First-principles data

CuMnTeO6 [P42nm], at 600 K; r²SCAN+U; phonon thermal conductivity in the a direction inside one 100 nm grain: 3.8 W/(m·K); κL along b in a single 100 nm grain: 3.8 W/(m·K); c-axis κph within one 100 nm crystallite: 4.4 W/(m·K)
tetragonal ScHfTaO6 [P42nm], for T = 600 K; r²SCAN; a-axis phonon thermal conductivity κph: 4.8 W/(m·K); κ_lat (b axis): 4.8 W/(m·K); κL,c: 5.0 W/(m·K)
monoclinic NdAl3(BO3)4 (neodymium aluminium borate) [C2/c], for T = 600 K; r²SCAN; Λ_median of heat-carrying phonons: 7.4 nm; v_median of heat-carrying phonons: 3.0 km/s; median lifetime of heat-carrying phonons: 2.6 ps
tetragonal La8O8Te3Se [P4/mmm], for T = 600 K; r²SCAN; ω at 50% κph accumulation (100 nm grains): 79 cm-1; ω at 90% κph accumulation (100 nm grains): 357 cm-1
monoclinic AgAlTeSe [Cc]; r²SCAN+rVV10 and r²SCAN (remark: signs depend on the cell's orientation); piezoelectric coefficient d31: -0.8 pC/N; piezoelectric coefficient d32: 0.9 pC/N; piezoelectric coefficient d33: 0.0 pC/N; piezoelectric coefficient d35: 1.4 pC/N
6H-Ba3Cr2MoO9; r²SCAN+U; E_form: -2.74 eV atom⁻¹
hexagonal Bi3(TeO6)(BO3) [P63], electrons; r²SCAN + spin-orbit coupling; thermoelectric power (TEP) at 300 K with doping of 1e+18 per cubic centimetre: -512 μV K⁻¹; thermoelectric power (TEP) at 300 K with doping of 1e+19 per cubic centimetre: -316 μV K⁻¹; thermoelectric power (TEP) at 300 K with doping of 1e+20 per cubic centimetre: -137 μV K⁻¹; thermoelectric power (TEP) at 300 K with doping of 1e+21 per cubic centimetre: -24 μV K⁻¹
monoclinic K2Ba3Cu2Sb2S10 [C2/m], holes; r²SCAN + spin-orbit coupling (remark: The undoped crystal's own electrons and holes change the coefficient by 10 μV/K or more up to 10¹⁸ per cm³ at 900 K, and the second set's often at heavier doping and lower temperature too. Those values hang on the gap, and on giving electrons and holes the same relaxation time. r2SCAN usually makes a gap too narrow. HSE06 gives these bands a gap of 2.23 eV); thermoelectric power (TEP) at 900 K with doping of 1e+18 per cubic centimetre: 718 μV K⁻¹; thermoelectric power (TEP) at 900 K with doping of 1e+19 per cubic centimetre: 540 μV K⁻¹; thermoelectric power (TEP) at 900 K with doping of 1e+20 per cubic centimetre: 342 μV K⁻¹; thermoelectric power (TEP) at 900 K with doping of 1e+21 per cubic centimetre: 144 μV K⁻¹
FeAl2 [Fddd]; r²SCAN and HSE06; wavenumber of the most intense infrared band: 264 cm-1; band strength A of the most intense IR absorption: 1216 km/mol; total intensity of the IR-active modes: 3482 km/mol; highest polar LO phonon frequency: 413 cm-1
trigonal NaMn(SCN)3·3H2O [P-3]; r²SCAN+rVV10 and HSE06; wavenumber of the most intense infrared band: 2103 cm-1; band strength A of the most intense IR absorption: 4371 km/mol; total intensity of the IR-active modes: 12863 km/mol; highest polar LO phonon frequency: 3707 cm-1
rhombohedral Li2TaNbO6 [R3]; r²SCAN (remark: signs depend on the cell's orientation); electro-optic tensor element r33: 26.8 pm/V; electro-optic tensor element r51: 14.5 pm/V; electro-optic tensor element r13: 8.76 pm/V; electro-optic tensor element r22: 3.90 pm/V; electro-optic tensor element r11: -0.56 pm/V; electro-optic tensor element r41: 0.01 pm/V
tetragonal La3MoN5 [I4/mcm]; HSE06 + spin-orbit coupling; Seebeck tensor component Saa at 900 K without doping: 228 μV K⁻¹; c-axis Seebeck coefficient αc (undoped, T = 900 K): -90 μV K⁻¹
tetragonal PtSe [P42/mmc], electrons; HSE06 + spin-orbit coupling; thermoelectric power (TEP) at 300 K with doping of 1e+18 per cubic centimetre: -464 μV K⁻¹; thermoelectric power (TEP) at 300 K with doping of 1e+19 per cubic centimetre: -270 μV K⁻¹; thermoelectric power (TEP) at 300 K with doping of 1e+20 per cubic centimetre: -104 μV K⁻¹; thermoelectric power (TEP) at 300 K with doping of 1e+21 per cubic centimetre: -41 μV K⁻¹
K2ThF6 [P-62m]; r²SCAN; average frequency weighted by the K partial VDOS: 136 cm-1; average frequency weighted by the Th partial VDOS: 131 cm-1; average frequency weighted by the F partial VDOS: 258 cm-1
hexagonal ScAgGe [P-62m]; r²SCAN + spin-orbit coupling (remark: The undoped crystal's own electrons and holes change the coefficient by 10 μV/K or more up to 10²⁰ per cm³ at 300 K, up to 10²¹ at 600 K and up to 10²¹ at 900 K, and the second set's often at heavier doping and lower temperature too. Those values, of which some even have their sign reversed, hang on the overlap, and on giving electrons and holes the same relaxation time. r2SCAN can close a real gap. HSE06 gives these bands no gap); Seebeck tensor component Saa at 300 K without doping: -8 μV K⁻¹; Seebeck tensor component Saa at 600 K without doping: 15 μV K⁻¹; Seebeck tensor component Saa at 900 K without doping: 29 μV K⁻¹; c-axis Seebeck coefficient αc (undoped, T = 300 K): -20 μV K⁻¹; c-axis Seebeck coefficient αc (undoped, T = 600 K): -13 μV K⁻¹; c-axis Seebeck coefficient αc (undoped, T = 900 K): 1 μV K⁻¹
shandite-type Pd3Pb2S2, electrons; r²SCAN + spin-orbit coupling (remark: The undoped crystal's own electrons and holes change the coefficient by 10 μV/K or more up to 10²⁰ per cm³ at 300 K, up to 10²¹ at 600 K and up to 10²¹ at 900 K, and the second set's often at heavier doping and lower temperature too. Those values hang on the overlap, and on giving electrons and holes the same relaxation time. r2SCAN can close a real gap); thermoelectric power (TEP) at 900 K with doping of 1e+18 per cubic centimetre: -38 μV K⁻¹; thermoelectric power (TEP) at 900 K with doping of 1e+19 per cubic centimetre: -38 μV K⁻¹; thermoelectric power (TEP) at 900 K with doping of 1e+20 per cubic centimetre: -41 μV K⁻¹; thermoelectric power (TEP) at 900 K with doping of 1e+21 per cubic centimetre: -57 μV K⁻¹